Calculated properties

compound & symmetry & functional & distance between the nearest oxygen and hydrogen atoms [angstrom] & distance between the nearest europium and oxygen atoms [angstrom] & distance between the nearest hydrogen and astatine atoms [angstrom] \\
\hline
EuAt2·2H2O & C2/c & r2SCAN & 0.98 & 2.71 & 2.71 \\